Calculated properties

crystal, space group, functional, bulk modulus B0 [GPa]
BaMnZnF6, P312, PBEsol, 62
ordered Hf0.5Zr0.5VSi, I4mm, PBEsol, 169
Ti2NiAu, P4mm, MACE-MPA-0 (machine-learned potential), 146
Mg4ZnSe5, I-4m2, PBEsol, 51
V6Al2C, Immm, PBEsol, 195
MgCdHgTe3, Cm, PBEsol, 39
ordered CsMg0.5Cd0.5As0.5P0.5, I212121, PET-MAD-S 1.6 (machine-learned potential), 22
Sc6B2InSn, Fm-3m, LDA, 91
Mg2Y, I4/mmm, r2SCAN, 42
CuAlGaS3Br, Cm, PBEsol, 46
ordered Zr0.75Ti0.25Si, Pm, PBEsol, 152
LiMgSb, P63mc, PET-OMat-S+D3(BJ) (machine-learned potential), 36
ZrSc3In2Al2, I4mm, PBEsol, 84
Ag2CdSiTe4, I-42m, SevenNet-l3i5 (machine-learned potential), 35
Zr4C3O, Cmmm, PBEsol, 233
V3GaO6, R3, MACE-MPA-0 (machine-learned potential), 193
Sc4Al3N7, R3m, PBEsol, 229
In2Te5, I4/m, PBEsol, 20
CaHgNi4, F-43m, PET-OMat-S (machine-learned potential), 114
ordered Cd0.75Zn0.25S0.5Te0.5, Pmm2, PBEsol, 53
YNi3Ag2, P6/mmm, SevenNet-l3i5 (machine-learned potential), 125
MgInAlSeS3, P1, PBEsol, 34
Ti3Co2Ir3, P-62m, HSE06, 253
TiAlC2, P4/mmm, PBEsol, 226